Calculated properties

Task: estimate the r2SCAN+rVV10 result for the Co₄PdAl₅(101) surface (P4/mmm, tetragonal) (5.5-Å-thick slab).
Answer: workfunction 4.15 eV

Task: estimate the HSE06 result for the URhIn(101̄0) surface (P6̄2m, hexagonal) (12.3-Å-thick slab).
Answer: workfunction 3.32 eV

Q: What does optB88-vdW give for the TaMo₂C(112̄0) surface (P6₃/mmc, hexagonal) (4.5-Å-thick slab)?
A: The workfunction is 4.03 eV.

Q: What does r2SCAN give for the Fe₃Co(100) surface (P4/nmm, tetragonal) (5.6-Å-thick slab)?
A: The workfunction is 3.82 eV.

Q: What does HSE06 give for the MgYRh₄Sb₂(112̄0) surface (R3̄m, rhombohedral) (6.7-Å-thick slab) (remark: doubtful: the cells may differ in a second way, such as a distortion that only some of them made, so their differences needn't come from the stated change)?
A: The workfunction is 4.19 eV.

Q: What does MS-B86bl give for the Zr₄AuAg(110) surface (P4/mmm, tetragonal) (9.2-Å-thick slab)?
A: The workfunction is 3.56 eV.

Q: What does SCAN+rVV10 give for a freestanding sheet of SnAsTe₃?
A: The workfunction is 5.01 eV.

Q: What does r2SCAN give for a film, in (111) orientation, of Y₂FeGa₆ (approximately 15 Å thick, indexed in the ordered unit cell, with Zn on the outermost Ga sites) (remark: doubtful)?
A: The workfunction is 3.78 eV.

Task: estimate the HSE06 result for a (001) film of ZrTi3Nb3 (about 15 Å thick (on the ordered crystal's own axes), with Hf for the outermost Zr).
Answer: workfunction 3.31 eV

Q: What does HSE06 give for the MgYAl₄(100) surface (Immm, orthorhombic) (6.7-Å-thick slab)?
A: The workfunction is 4.16 eV.

Task: estimate the r2SCAN+SOC result for the RuIr₃(110) surface (P4/mmm, tetragonal) (9.5-Å-thick slab).
Answer: workfunction 5.39 eV

Q: What does rev-vdW-DF2 give for the neutral point defect Pd_Sn in a sheet of Pd₅SnTe₂ (32 atoms per supercell)?
A: The workfunction is 4.46 eV.

Q: What does MS-PBEl give for the (100) surface of Hf2Ni2Au (P4/mbm) (6.9 Å film)?
A: The workfunction is 3.64 eV.

Q: What does vdW-DF3-opt1 give for the (110) surface of NiAu3 (P4/mmm) (10.2 Å film)?
A: The workfunction is 5.43 eV.

Q: What does LDA give for a film, in (001) orientation, of Y₂Sb (roughly 8 angstroms thick)?
A: The workfunction is 2.91 eV.

Q: What does HSE06 give for the Ti₃RhZn₂(110) surface (P4mm, tetragonal) (4.4-Å-thick slab)?
A: The workfunction is 4.34 eV.